ordered CuIn₀.₅Al₀.₅O₂ in P2/m, -0.5% biaxial strain in the (100) plane
functional: DFT (PBEsol)
cell volume per atom: 11.7 Å^3/atom

ordered Ga₀.₂Al₀.₈As₀.₈Sb₀.₂ in I-4m2
functional: DFT (PBEsol)
remark: without LO-TO splitting
highest-frequency Γ mode without LO–TO splitting: 373 cm-1

CuAgHgSnTe₄ in I-4, +0.75% biaxial strain in the (001) plane
functional: BEEF-vdW
calculated energy gap: 0.00 eV

GdBiSO₂ in Cm
functional: DFT (r2SCAN)
remark: doubtful: it includes the strain energy of another functional's geometry
formation energy: -1.97 eV per atom